| compound | space group | case | method | remark | substitutional energy [eV] |
|---|---|---|---|---|---|
| Ba5InGa2 | Fmmm | Sn substituting for Ga, 1 in 8 | GGA-PBEsol | - | -0.91 |
| HPbSeBr | C2/m, monoclinic | Te-for-Br substitution, 1 in every 6 substituted | r2SCAN meta-GGA | doubtful: it includes the strain energy of another functional's geometry | 2.29 |
| TiMo₂Mn | F4̄3m, cubic | vanadium-for-Mn substitution, 1 in every 8 substituted | MACE-MPA-0 (machine-learned potential) | - | 0.15 |
| Sc₂InN₃ | P2/m, monoclinic | Hg-for-In substitution, 1 in every 4 substituted | TM | doubtful: it includes the strain energy of another functional's geometry | 3.12 |
| CaZnIn₅ | P4/mmm, tetragonal | Hg-for-Zn substitution, 1 in every 4 substituted | PET-OMat-S (machine-learned potential) | - | 0.15 |
| MgTi | P4/nmm, tetragonal | Sn-for-Mg substitution, 1 in every 18 substituted | HSE06 hybrid DFT | doubtful: it includes the strain energy of another functional's geometry | -0.56 |
| Y₈P₃Te₄Se | R3̄m, rhombohedral | Lu-for-Y substitution (next to 3 P and 3 Te), 1 in every 16 substituted | PET-MAD-S 1.6 (machine-learned potential) | - | 0.34 |
| ScHf₂Zn₉ | C2/m, monoclinic | Cd-for-Zn substitution (site 2 of 3), 1 in every 27 substituted | r2SCAN meta-GGA | - | 0.51 |